First-principles data

PdRhIn2 (Fm-3m), on the lattice of PdNiIn2 by HISS+SOC => average DOS within approximately ±0.2 eV of the Fermi level 0.364 states/eV per atom, Fermi-surface average of vF 9.485 10⁵ m/s
monoclinic CsAlTe₂ (No. 5) by B3PW91 => theoretical minimum direct band gap 3.575 eV